We ran PET-OMat-S (machine-learned potential) on the (10-11) surface of La4InGa2 (R-3m) (13.4 Å film) and found that its surface formation energy is 0.8 J/m2.
We ran PET-OMat-S (machine-learned potential) on the (10-10) surface of YIrBi (P-62m) (6.6 Å film) and found that its surface formation energy is 0.9 J/m2.
We ran LDA on the (110) surface of Bi2Pd (Fm-3m) (14.3 Å film) (remark: doubtful: it includes the strain energy of another functional's geometry) and found that its surface formation energy is 0.7 J/m2.
When V9W(0 1 0) surface (P2_1/m) (t_film = 4.2 Å) is calculated with HSE06 (remark: doubtful: it includes the strain energy of another functional's geometry), the surface formation energy is 2.8 J/m2.
We ran WC on YGaSe2(11-20) surface (R-3m) (t_film = 4.0 Å) (remark: doubtful: it includes the strain energy of another functional's geometry) and found that its surface formation energy is 0.6 J/m2.
When the (110) surface of Cd2SSe (I-42d) (6.3 Å film) is calculated with PBEsol, the surface formation energy is 0.4 J/m2.
When RuIrCu(0 0 1) surface (P4/nmm) (t_film = 10.8 Å) is calculated with r2SCAN, the surface formation energy is 3.4 J/m2.
When the (11-20) surface of Ca2BiS (R-3m) (6.0 Å film) is calculated with LDA (remark: doubtful: it includes the strain energy of another functional's geometry), the surface formation energy is 0.8 J/m2.
We ran PET-OMat-S (machine-learned potential) on ZrNi2Ge3(0 0 1) surface (I4/mmm) (t_film = 11.9 Å) and found that its surface formation energy is 1.0 J/m2.
We ran PBEsol on Rh4Ni(0001) surface (R-3m) (t_film = 10.7 Å) and found that its surface formation energy is 2.5 J/m2.
We ran r2SCAN on the (10-10) surface of Y2Pt4InAl (P-3m1) (11.5 Å film) and found that its surface formation energy is 1.7 J/m2.
When Hf5C4N(1 0 0) surface (C2/m) (t_film = 18.7 Å) is calculated with HISS (remark: doubtful: it includes the strain energy of another functional's geometry), the surface formation energy is 4.6 J/m2.
When YNiSiN(1 0 0) surface (P4/nmm) (t_film = 9.0 Å) is calculated with r2SCAN, the surface formation energy is 1.9 J/m2.
We ran EAM (force field) on Fe4Pt3Pd2(0 0 1) surface (C2/m) (t_film = 7.7 Å) and found that its surface formation energy is 3.1 J/m2.
We ran r²SCAN+SOC on Ag3Te2(0 0 1) surface (P-42_1m) (t_film = 5.1 Å) (remark: doubtful: it includes the strain energy of another functional's geometry) and found that its surface formation energy is 0.3 J/m2.
We ran PBEsol on ordered ZnS0.25Se0.5Te0.25(11-20) surface (R3m) (t_film = 10.0 Å) and found that its surface formation energy is 0.3 J/m2.
We ran r2SCAN on ordered Ge0.5Si0.5O2(0 0 1) surface (P-42_1m) (t_film = 16.8 Å) and found that its surface formation energy is 2.8 J/m2.
When Rb2UO4(1 0 0) surface (I4/mmm) (t_film = 10.8 Å) is calculated with PBEsol, the surface formation energy is 0.6 J/m2.
When WCo5Pt6(0 1 0) surface (Cmmm) (t_film = 11.3 Å) is calculated with r²SCAN+rVV10, the surface formation energy is 2.6 J/m2.
We ran PET-OMAD-S (machine-learned potential) on TiTaMo2(1 1 0) surface (Cmcm) (t_film = 10.3 Å) and found that its surface formation energy is 2.9 J/m2.
We ran r2SCAN on Ba2PI(11-20) surface (R-3m) (t_film = 11.7 Å) and found that its surface formation energy is 0.6 J/m2.
We ran r2SCAN on CrRh2Co(1 0 0) surface (I4/mmm) (t_film = 7.4 Å) and found that its surface formation energy is 2.3 J/m2.
We ran r²SCAN+D3(BJ) on LaZrCu(0 0 1) surface (Cmcm) (t_film = 9.9 Å) and found that its surface formation energy is 1.5 J/m2.
When FrNa2AsS4(1 0 0) surface (I-42m) (t_film = 10.8 Å) is calculated with r²SCAN+D3(BJ), the surface formation energy is 0.4 J/m2.
We ran optPBE-vdW on ScAu2Si(1 1 0) surface (Cmcm) (t_film = 11.1 Å) (remark: doubtful: it includes the strain energy of another functional's geometry) and found that its surface formation energy is 1.4 J/m2.
We ran r2SCAN on Ir3Zn(11-20) surface (P-6m2) (t_film = 5.4 Å) (remark: doubtful: it includes the strain energy of another functional's geometry) and found that its surface formation energy is 2.7 J/m2.
When the (10-11) surface of Ta6Co7 (R-3m) (12.3 Å film) is calculated with r2SCAN, the surface formation energy is 3.3 J/m2.
We ran HSE06 on YRhAu2(1 0 0) surface (I-4m2) (t_film = 10.4 Å) (remark: doubtful: it includes the strain energy of another functional's geometry) and found that its surface formation energy is 1.3 J/m2.
When U2N2Te(1 0 1) surface (I4/mmm) (t_film = 11.0 Å) is calculated with r2SCAN, the surface formation energy is 1.0 J/m2.
When ordered LaP0.2Sb0.8(0 0 1) surface (I4/mmm) (t_film = 15.9 Å) is calculated with PET-MAD-S 1.6 (machine-learned potential), the surface formation energy is 0.5 J/m2.
When Ti2VGe2(1 0 1) surface (P4/mbm) (t_film = 9.3 Å) is calculated with PBEsol, the surface formation energy is 2.3 J/m2.
We ran HSE12s on tetragonal perovskite CsSrCl3(1 0 0) surface (t_film = 11.6 Å) (remark: doubtful: it includes the strain energy of another functional's geometry) and found that its surface formation energy is 0.2 J/m2.